Calculated properties

With r²SCAN + harmonic transition-state theory, we obtain for B_i migration in titanium disilicide (No. 63) (kick-out path with B replacing Si, parallel to [010], the direction of lowest diffusivity) (remark: not checked against measurements; one hop wasn't confirmed by a DFT saddle, so a barrier may be higher; most of the impurity would be trapped at vacancies, so a measured diffusivity would be lower; reaching this path from the most stable site may cost more) a base-10 logarithm of the diffusivity D (m²/s) at 100 °C of -27.5, a base-10 logarithm of the diffusivity D (m²/s) at 400 °C of -17.5, a base-10 logarithm of the diffusivity D (m²/s) at 800 °C of -12.9, a diffusion E_a (local Arrhenius slope, 400 °C) of 1.65 eV and a base-10 logarithm of the Arrhenius prefactor for diffusion in m²/s at 400 °C of -5.1. With HSE, we obtain for a near-interfacial C_i defect in the SiO2-on-4H-SiC(1-100) structure (in SiO2 (amorphous), d = 1.0 Å from interface 2, bonded neighbours 1 C + 3 Si and 1 C + 2 Si in charge states +2 and -2, respectively) (remark: one site in one model; includes a wider rearrangement of the stack; the defect moves or rebonds away from this site; not converged with the cell's size; its depth differs with its charge; this method missed its lab check) a spacing of the (q/q−1) and (q+1/q) charge transition levels, U_eff = ε(q/q−1) − ε(q+1/q), at q = +1 of -0.40 eV and a spacing of the (q/q−1) and (q+1/q) charge transition levels, U_eff = ε(q/q−1) − ε(q+1/q), at q = -1 of -0.21 eV. With r²SCAN+rVV10, we obtain for Mg-doped zinc-blende BeO (50% of cations replaced) (fully relaxed Be24Mg24O48 supercell, one special quasi-random structure) a unit-cell volume per cation site of 18.18 Å^3. With rev-vdW-DF2, we obtain for CO overlayer on Rh(100) (1.16 nm² surface supercell) an adsorption energy per adsorbate averaged over the adlayer, 0.9 per square nanometre, negative if bound of -2.12 eV, an adsorption energy per adsorbate averaged over the adlayer, 3.4 per square nanometre, negative if bound of -2.12 eV, an adsorption energy per adsorbate averaged over the adlayer, 5.2 per square nanometre, negative if bound of -2.12 eV, an adsorption energy per adsorbate averaged over the adlayer, 6.9 per square nanometre, negative if bound of -2.10 eV, an adsorption energy per adsorbate averaged over the adlayer, 8.6 per square nanometre, negative if bound of -2.06 eV and an adsorption energy per adsorbate averaged over the adlayer, 10.3 per square nanometre, negative if bound of -2.03 eV. Calculations on the reaction Cu(Me-amd)* → Cu* + Me-amd* on Al-terminated θ-CuAl2(001) precovered with 6.2 C2H5 per nm² (1.46 nm² cell, Me-amd: N,N'-dimethylacetamidinate) with harmonic transition-state theory on r²SCAN+rVV10//rev-vdW-DF2 (remark: the same calculation in rev-vdW-DF2 missed its lab check on clean surfaces' barriers; the surface itself rearranges; the layer rearranges into a higher form than its reference, and a lower one may exist; the layer has a lower arrangement that the search missed; the barrier may be far too high, as the path may not begin at the reactant's lowest pose; the saddle has no imaginary mode on a rigid slab; may be too fast, as any rise to the separated fragments isn't counted) yield a 200 °C forward rate constant, log10(k/s⁻¹) of 7.0, a 300 °C forward rate constant, log10(k/s⁻¹) of 7.8 and a 400 °C forward rate constant, log10(k/s⁻¹) of 8.3. Calculations on interstitial oxygen in amorphous indium zinc oxide (In:Zn = 1:1) (at a site where it rests at charge 0 as a peroxide ion, with O bonded to Zn at 1.99 Å, Zn at 2.16 Å, In at 2.21 Å, and O bonded to Zn at 2.12 Å, Zn at 2.19 Å, In at 2.30 Å) with HSE (remark: a learned potential made the glass; not checked against measurements, and a related check on crystals missed; a single hole may be bound too weakly; one site in one model; includes a lasting rearrangement of the glass) yield a (0/1-) level's depth below the conduction band minimum of 0.32 eV, a (1-/2-) level's depth below the conduction band minimum of 1.02 eV and a (1-/2-) level relative to the valence band maximum of 1.05 eV. With DD-r²SCAN, we obtain for Zr on Al's site in alpha-Al2O3 (R-3c) (net spin 0 μB at charge +1 and 1 μB at charge 0) (remark: such values missed their lab check) a vertical emission energy for recombination of a conduction band electron with the defect in charge state +1 of 1.78 eV, a vertical photoionisation energy for electron release from charge state 0 of 4.25 eV, a vertical optical emission energy, defect to valence band, charge 0 before capture of 5.90 eV and a vertical excitation energy from the VBM to the defect level, initial charge state +1 of 8.37 eV. With rev-vdW-DF2, we obtain for the band of the umbrella of CH3 bonded to Ga (one mode per cell) at the reacting site after the step GaMe3 → GaMe2* + Me* on bare Mo(110) (1.1 nm² cell) (remark: such values missed their lab check in r2SCAN+rVV10; the product may have lower forms) a wave number (harmonic) of 1152 cm^-1. With r²SCAN, we obtain for a Zn atom (bonded to 4 O; 3.36 Å from the defect) at an O vacancy (charge 0; the missing O was bonded to 1 Ga and 2 Zn; nearest metals Ga at 1.5 Å, Zn at 1.7 Å, Zn at 2.2 Å, Zn at 3.1 Å and Zn at 3.2 Å) in amorphous oxide with a metal composition of In:Ga:Zn = 1:1:4 (remark: not checked against measurements; a learned potential made the glass; with the core hole its sign may differ) an initial-state Zn 1s core-level binding energy shift relative to the Zn average in the defect-free film of -0.03 eV and an initial-state Zn 1s core-level shift (CLS) from the same atom's binding energy in the pristine structure of -0.01 eV. Calculations on the Si-vacancy pair (Si_Hf–v_Hf) in hafnon (hafnium(IV) silicate) (charge 0, spin 1, about C1 symmetry, nucleus: Si with 4 O at 1.59 to 1.67 Å, part of the defect, 3.97 Å from the atom with the most spin) with HSE (remark: the isotropic part lacks core polarization) yield a ²⁹Si a_iso of 0.05 MHz and a ²⁹Si anisotropic hyperfine parameter b (with A∥ = a + 2b) of -0.20 MHz. With rev-vdW-DF2, we obtain for P/NiAl(100) adlayer system with atomic P on the Al termination (1.0 nm² surface supercell) (remark: not checked against measurements) an E_form per adsorbate (mean, 1.0 nm⁻², reference states PH3(g), H2(g)) of -2.01 eV, an E_form per adsorbate (mean, 4.0 nm⁻², reference states PH3(g), H2(g)) of -1.71 eV, an E_form per adsorbate (mean, 6.0 nm⁻², reference states PH3(g), H2(g)) of -1.36 eV, an E_form per adsorbate (mean, 10.0 nm⁻², reference states PH3(g), H2(g)) of -0.93 eV, an E_form per adsorbate (mean, 12.1 nm⁻², reference states PH3(g), H2(g)) of -0.81 eV and an E_form per adsorbate (mean, 13.1 nm⁻², reference states PH3(g), H2(g)) of -0.73 eV. With r²SCAN on r²SCAN+rVV10 geometries, we obtain for a C atom (bonded to 3 H and C; one of 6 alike) of intact adsorbed 2,2,6,6-tetramethyl-3,5-heptanedione (enol) on hydroxylated monoclinic HfO2(-111), with 2.3 terminal OH and 2.3 bridging OH per nm² (coverage 0.57 per nm²) (remark: at best metastable, as a reacted form is lower) a ground-state Bader charge of C of 0.02 e, a QTAIM charge of C in the presence of the core hole, including the hole's charge of -1.09 e, a gain in QTAIM electron population of the adsorbate due to the core hole (exaggerates the charge transfer) of 0.08 and a max–min spread in initial-state C 1s chemical shifts among like atoms of 0.42 eV. With DD-r²SCAN, we obtain for the Mg-C pair (Mg_C–C_i) in diamond (carbon) (charge-state-specific ground-state geometry) a lowest principal value of the defect elastic dipole, q = -1, Fermi energy at the valence-band maximum (expansion positive) of 32.8 eV, an intermediate principal value of the elastic dipole tensor (positive = expansive) for charge state -1, Fermi level at the VBM of 46.0 eV and a maximum eigenvalue of the elastic dipole tensor P_ij for q = -1 and E_F = E_VBM (positive = expansive) of 91.7 eV. With RPBE//rev-vdW-DF2, we obtain for the reaction HCHO* → HCO* + H* on Ru(0001) precovered with 0.6 p-cymene per nm² (1.59 nm² cell, cymene: p-cymene) an activation barrier relative to the adsorbed reactant of 0.14 eV. Calculations on the reaction SiH3Cl* → SiH3* + Cl* on Si-terminated tetragonal MoSi2(112) precovered with 3.6 (Cp) per nm² (1.65 nm² surface supercell) with harmonic transition-state theory on RPBE//rev-vdW-DF2 (remark: the barrier may be too high, as the path starts above the reactants' lowest state; the layer rearranges into a higher form than its reference, and a lower one may exist; the search may have missed a lower arrangement of the layer; the reactant is unbound in this method, so this means little) yield a 200 °C forward rate constant, log10(k/s⁻¹) of -8.0, a 300 °C forward rate constant, log10(k/s⁻¹) of -4.6 and a 400 °C forward rate constant, log10(k/s⁻¹) of -2.2. With r²SCAN+rVV10 + transition-state theory with a kT/h prefactor, we obtain for a Si dangling bond (backed by two Si and one O) near the interface of SiO2 on Si(001) (model 3) (0.7 Å into the Si from interface 2, total charge 0, reaction: Si-H + HF → Si-F + H2) (remark: one path at one site in one model; an end point may not be fully relaxed; the path dips below its end; the products have a lower arrangement; not checked against measurements) a log10(k_rev/s⁻¹) with zero-point energy correction at 125 °C of -4.9 and a log10(k_rev/s⁻¹) with zero-point energy correction at 400 °C of 2.6. With DD-PBE0, we obtain for interstitial H in amorphous Ga-Zn oxide (Ga:Zn = 1:5) (remark: a learned potential made the glass; not checked against measurements) a standard deviation among samples of the +1/-1 charge-state transition level, taking the energetically most favourable site for each charge and only hydridic H at charge -1 of 0.14 eV. With one-shot HSE06 on r²SCAN+rVV10 orbitals and geometries, we obtain for a Pca2_1 HfO2 (111) slab in vacuum (6 cation layers) (polar axis c, 1 OH⁻ on the positive face and 1 H⁺ on the negative face, with 2 Gd for Hf and 1 O vacancy per 45 Å² cell, dopants in the outermost cation layer at the negative face) (remark: not checked against measurements; includes a lasting rearrangement of the host; sensitive to the arrangement of H; the k-mesh can miss a band edge; 4f levels left out) an ionization potential E_vac − E_VBM at the positively polarized surface of 7.28 eV, an ionization energy of the negative polar surface of 5.72 eV, an electron affinity (EA) on the face with positive polarisation charge of 2.58 eV, an E_ea (negatively polarised face) of 1.03 eV and a calculated bandgap energy (counting any surface states) of 4.70 eV. With HISS, we obtain for Si on Ga's site near the interface of amorphous Al2O3 on β-Ga2O3(-201) (2.3 Å into the β-Ga2O3 from interface 1) (remark: one site in one model; shallow levels aren't counted) a stable charge across the gap of β-Ga2O3 of 1 e. Calculations on a Si atom (in Cl2HSi; bonded to H and 2 Cl, and to 4 Cu of the surface) of reacted SiHCl3 (split into Cl2HSi (on Cu) and Cl (on Cu)) on clean Cu(100) surface (coverage 0.99 × 10¹⁴ cm⁻²) with r²SCAN ΔSCF on r²SCAN+rVV10 geometries (remark: its lab check passed, but had no case like this; other products may be lower) yield a Si 2p3/2 BE (vs. E_F, one-point calibration to experiment) of 101.01 eV. Calculations on a bilayer of GaSe-type GaInS2 (S-In-Ga-S from the bottom) on PtSe2 midway between AbC AbbA and AbC BccB stacking (sites labeled bottom to top, uppercase for anions and lowercase for cations, strained to the same lattice parameter) with rev-vdW-DF2 (remark: not checked against measurements; sensitive to the choice of valence shells) yield an energy relative to AbC AbbA stacking of 20.42 meV per unit cell and an interlayer separation measured between the facing planes of atoms of 3.101 angstrom. With DD-r²SCAN, we obtain for the B-Li pair (B_Mg–Li_Mg) in magnesium monoxide (charge-state-specific ground-state geometry) (remark: the supercell may bias an open shell's anisotropy; not checked against measurements) a lowest (most negative or least positive) strain derivative of the formation energy among defect orientations, (001) biaxial tension, charge state -1, Fermi level at the valence band maximum of -26 meV/%, a biaxial strain coefficient of the defect formation energy ((001) plane, tensile positive), highest value over all orientations, charge state -1, Fermi energy at the valence-band edge of 7 meV/%, a strain derivative of the defect formation energy for uniaxial stress along [110] (tensile strain positive), charge state -1, E_F at the VBM, minimum over defect orientations of -47 meV/% and an upper limit over orientations of the formation energy vs. tensile strain slope, uniaxial stress along [110], charge -1, Fermi energy at the valence band edge of 45 meV/%. With RPBE on rescaled rev-vdW-DF2 geometries, we obtain for interstitial F in the Pd(111) subsurface (6 F adatoms per cell (10.1 nm⁻²), the most weakly bound one moved to its preferred site between 2.15 and 4.3 Å deep while the rest remain adsorbed) (remark: the same calculation in rev-vdW-DF2 missed its lab check on pure metals; metastable, as a structure with a displaced host atom lies over 1 eV lower; reference state: metastable, as a structure with a displaced host atom lies lower) a ΔE relative to on-surface F of 2.10 eV. Calculations on the reaction (CH3)3CNH2* → (CH3)3CNH* + H* on Al-terminated Al3Ta(110) precovered with 17.2 Al per nm² (1.4 nm² cell) with optB88-vdW//rev-vdW-DF2 (remark: the same calculation in rev-vdW-DF2 missed its lab check on clean surfaces' barriers) yield an activation barrier relative to the adsorbed reactant of 1.14 eV, an E_a of the reverse step, with the products adsorbed apart as the reference of 1.57 eV, a TS energy vs. gas-phase reactant of 0.07 eV and a transition-state energy relative to that on the clean surface, both referenced to the gas phase of 0.10 eV.